First-principles data

K$_2$O$_6$SnTe [R3], neutral V$_{\mathrm{O}}$ (site 2 of 2), 30-site supercell, all Δμ = 0 relative to the elemental phases / r2SCAN+D3(BJ) / formation enthalpy 3.18 eV
HLiO [P4/nmm], neutral V$_{\mathrm{O}}$, 24-site supercell, all Δμ = 0 relative to the elemental phases / N12 (remark: doubtful: it includes the strain energy of another functional's geometry) / formation enthalpy 4.38 eV
CCoZr [P$\bar{6}$2m], neutral V$_{\mathrm{Co}}$, 27-site supercell, all Δμ = 0 relative to the elemental phases / HSE (remark: doubtful: it includes the strain energy of another functional's geometry) / formation enthalpy 0.77 eV
BaGa$_3$In$_4$ [P4/mmm], neutral V$_{\mathrm{In}}$, 32-site supercell, all Δμ = 0 relative to the elemental phases / r2SCAN+D4+SOC (remark: doubtful: it includes the strain energy of another functional's geometry) / formation enthalpy 0.69 eV
AgCu$_2$ [I4/mmm], neutral V$_{\mathrm{Ag}}$, Cu-rich limit, 27-atom supercell / BLYP (remark: doubtful: it includes the strain energy of another functional's geometry) / formation enthalpy 0.25 eV
Ni$_4$P$_2$Zr [P4$_2$/mnm], neutral V$_{\mathrm{Ni}}$, 28-site supercell, all Δμ = 0 relative to the elemental phases / PET-OMat-S (machine-learned potential) / formation enthalpy 1.11 eV
ScAuO3 [Cmmm], neutral Sc vacancy, 30-atom cell, from the pure elements / r2SCAN+rVV10 / formation enthalpy 13.36 eV
Ba$_3$Cl$_2$O$_5$Tm$_2$ [I4/mmm], neutral V$_{\mathrm{Ba}}$ (12-fold site), 24-site supercell, all Δμ = 0 relative to the elemental phases / PET-OMat-S+D3(BJ) (machine-learned potential) / formation enthalpy 8.00 eV
AlGaS$_3$ [R32], neutral V$_{\mathrm{Al}}$, 70-site supercell, all Δμ = 0 relative to the elemental phases / r²SCAN / formation enthalpy 6.61 eV
Al$_8$Ir$_4$V$_3$ [Pm$\bar{3}$m], neutral Al$_{\mathrm{i}}$, 30-site supercell, all Δμ = 0 relative to the elemental phases / r²SCAN / formation enthalpy 0.16 eV
Ba$_3$InO$_9$Ti$_2$ [P$\bar{3}$m1], neutral Ti$_{\mathrm{i}}$, 30-site supercell, all Δμ = 0 relative to the elemental phases / GGA-PBEsol / formation enthalpy -2.86 eV
Pt$_8$Sr$_3$Y [Cm], neutral V$_{\mathrm{Pt}}$ (site 1 of 4), 36-site supercell, all Δμ = 0 relative to the elemental phases / r²SCAN / formation enthalpy 2.28 eV
Al$_2$C$_4$Hf$_5$Nb [P3m1], neutral V$_{\mathrm{Hf}}$ (site 3 of 5), 36-site supercell, all Δμ = 0 relative to the elemental phases / PET-OMat-S (machine-learned potential) / formation enthalpy 4.97 eV
CdSeSnTe [R3m], neutral V$_{\mathrm{Te}}$, 28-site supercell, all Δμ = 0 relative to the elemental phases / rev-vdW-DF2 / formation enthalpy 1.31 eV
AlInPSb [P3m1], neutral Al$_{\mathrm{i}}$, 36-site supercell, all Δμ = 0 relative to the elemental phases / GGA-PBEsol / formation enthalpy 1.38 eV
CoIrO$_8$Rh$_2$ [Cmmm], neutral V$_{\mathrm{O}}$ (next to 1 Co and 2 Rh), 24-site supercell, all Δμ = 0 relative to the elemental phases / r²SCAN (remark: doubtful: it includes the strain energy of another functional's geometry) / formation enthalpy 2.84 eV